Computed values

crystal & space group & system & theory & result \\
\hline
Cr1 Mo4 Nb1 & P4/mmm, no. 123 & - & r2SCAN+rVV10 & atomic volume 15 Å3/atom \\
SrAgSi & I-4m2 & neutral Si-on-Ag antisite, 30-atom cell, from the pure elements & r²SCAN & E_form -0.7 eV \\